Simulation summary

Task: estimate the HSE06 result for a K-for-Ga substitution (KGa) in GaN (gallium nitride) (spin magnetic moments of 0 and 1 μB in charge states +2 and +1, respectively) (remark: the spin is unsure; may be a broken-symmetry spin state; such values missed their lab check).
Answer: lattice relaxation energy in charge state +2, starting from the relaxed structure of charge state +1 0.64 eV, Huang–Rhys factor for lattice relaxation after the charge-state change +1 → +2, evaluated in charge state +2 19, effective vibrational energy ħΩ of the charge +2 state along the +2/+1 configuration coordinate 28 meV, lattice relaxation energy in charge state +1, starting from the relaxed structure of charge state +2 0.56 eV, Huang–Rhys factor for lattice relaxation after the charge-state change +2 → +1, evaluated in charge state +1 16 and effective vibrational energy ħΩ of the charge +1 state along the +2/+1 configuration coordinate 29 meV

Task: estimate the DD-r2SCAN result for Ir on Hf's site in monoclinic HfO2 (P21/c) (net spin 1 μB at charge 0 and 0 μB at charge -1) (remark: such values missed their lab check).
Answer: lattice relaxation energy in charge state 0, starting from the relaxed structure of charge state -1 0.87 eV, Huang–Rhys factor for lattice relaxation after the charge-state change -1 → 0, evaluated in charge state 0 18, effective vibrational energy ħΩ of the charge 0 state along the 0/-1 configuration coordinate 41 meV, lattice relaxation energy in charge state -1, starting from the relaxed structure of charge state 0 0.90 eV, Huang–Rhys factor for lattice relaxation after the charge-state change 0 → -1, evaluated in charge state -1 19 and effective vibrational energy ħΩ of the charge -1 state along the 0/-1 configuration coordinate 40 meV

Task: estimate the HISS result for Pt on Si's site next to interstitial H in diamond cubic Si (Fd-3m) (net spin 1 μB at charge 0 and 0 μB at charge -1) (remark: the spin is unsure; such values missed their lab check).
Answer: lattice relaxation energy in charge state 0, starting from the relaxed structure of charge state -1 0.17 eV, Huang–Rhys factor for lattice relaxation after the charge-state change -1 → 0, evaluated in charge state 0 14, effective vibrational energy ħΩ of the charge 0 state along the 0/-1 configuration coordinate 12 meV, lattice relaxation energy in charge state -1, starting from the relaxed structure of charge state 0 0.16 eV, Huang–Rhys factor for lattice relaxation after the charge-state change 0 → -1, evaluated in charge state -1 10 and effective vibrational energy ħΩ of the charge -1 state along the 0/-1 configuration coordinate 16 meV

Q: What does r2SCAN give for Ir in an interstitial position (Irᵢ) in beta-silicon nitride (spin magnetic moments of 2 and 1 μB in charge states +1 and 0, respectively) (remark: such values missed their lab check)?
A: The lattice relaxation energy in charge state +1, starting from the relaxed structure of charge state 0 is 1.53 eV, the Huang–Rhys factor for lattice relaxation after the charge-state change 0 → +1, evaluated in charge state +1 is 97, the effective vibrational energy ħΩ of the charge +1 state along the +1/0 configuration coordinate is 14 meV, the lattice relaxation energy in charge state 0, starting from the relaxed structure of charge state +1 is 1.12 eV, the Huang–Rhys factor for lattice relaxation after the charge-state change +1 → 0, evaluated in charge state 0 is 63 and the effective vibrational energy ħΩ of the charge 0 state along the +1/0 configuration coordinate is 15 meV.

Q: What does HSE06 give for the H–B complex (Hᵢ–B_Si) in low quartz (silica) (spin magnetic moments of 1 and 0 μB in charge states -1 and -2, respectively) (remark: one charge is never the lowest (negative U); it has rearranged away from the named sites; the pair isn't bound at some charges; such values missed their lab check)?
A: The lattice relaxation energy in charge state -1, starting from the relaxed structure of charge state -2 is 2.59 eV and the lattice relaxation energy in charge state -2, starting from the relaxed structure of charge state -1 is 2.83 eV.

Task: estimate the r2SCAN result for W in an interstitial position (Wᵢ) in 4H-silicon carbide (spin magnetic moments of 1 and 0 μB in charge states +1 and 0, respectively) (remark: such values missed their lab check).
Answer: lattice relaxation energy in charge state +1, starting from the relaxed structure of charge state 0 0.41 eV, Huang–Rhys factor for lattice relaxation after the charge-state change 0 → +1, evaluated in charge state +1 9.5, effective vibrational energy ħΩ of the charge +1 state along the +1/0 configuration coordinate 37 meV, lattice relaxation energy in charge state 0, starting from the relaxed structure of charge state +1 0.39 eV, Huang–Rhys factor for lattice relaxation after the charge-state change +1 → 0, evaluated in charge state 0 7.8 and effective vibrational energy ħΩ of the charge 0 state along the +1/0 configuration coordinate 42 meV

Q: What does HISS give for N on O's site in wurtzite ZnO (P63mc) (net spin 2 μB at charge +1 and 1 μB at charge 0) (remark: one charge is never the lowest (negative U); such values missed their lab check)?
A: The lattice relaxation energy in charge state +1, starting from the relaxed structure of charge state 0 is 0.86 eV, the Huang–Rhys factor for lattice relaxation after the charge-state change 0 → +1, evaluated in charge state +1 is 35, the effective vibrational energy ħΩ of the charge +1 state along the +1/0 configuration coordinate is 21 meV, the lattice relaxation energy in charge state 0, starting from the relaxed structure of charge state +1 is 1.23 eV, the Huang–Rhys factor for lattice relaxation after the charge-state change +1 → 0, evaluated in charge state 0 is 36 and the effective vibrational energy ħΩ of the charge 0 state along the +1/0 configuration coordinate is 31 meV.

Q: What does HISS give for a Ru-for-Al substitution (RuAl) in alpha-alumina (R3̄c) (spin-polarized, total moment 2 μB at charge state -3 and 1 μB at charge state -4, not the lowest-energy structure but a metastable one at charge state -3) (remark: one charge is never the lowest (negative U); a lower electronic state was found; an unsure charge correction; such values missed their lab check)?
A: The lattice relaxation energy in charge state -3, starting from the relaxed structure of charge state -4 is 3.25 eV and the lattice relaxation energy in charge state -4, starting from the relaxed structure of charge state -3 is 2.38 eV.

Q: What does DD-r2SCAN give for the vacancy–Mg complex (VO–MgZn) in InGaZnO₄ (IGZO) (P2/m) (cation-ordered cell, O site with 3 In + 1 Zn neighbours and average bond length 2.12 Å, M = 0 μB at charge +2, M = 1 μB at charge +1) (remark: one charge is never the lowest (negative U); the pair isn't bound at some charges; from an extrapolated curve; such values missed their lab check)?
A: The lattice relaxation energy in charge state +1, starting from the relaxed structure of charge state +2 is 0.93 eV and the Huang–Rhys factor for lattice relaxation after the charge-state change +2 → +1, evaluated in charge state +1 is 38.

Q: What does HSE06 give for the vacancy–B complex (VSi–BGe) in zinc-blende SiGe (chemically ordered alloy, total spin moment of 0 μ_B in the +1 charge state and 1 μ_B in the 0 charge state) (remark: such values missed their lab check)?
A: The lattice relaxation energy in charge state +1, starting from the relaxed structure of charge state 0 is 0.13 eV, the Huang–Rhys factor for lattice relaxation after the charge-state change 0 → +1, evaluated in charge state +1 is 14, the effective vibrational energy ħΩ of the charge +1 state along the +1/0 configuration coordinate is 9 meV, the lattice relaxation energy in charge state 0, starting from the relaxed structure of charge state +1 is 0.13 eV, the Huang–Rhys factor for lattice relaxation after the charge-state change +1 → 0, evaluated in charge state 0 is 14 and the effective vibrational energy ħΩ of the charge 0 state along the +1/0 configuration coordinate is 9 meV.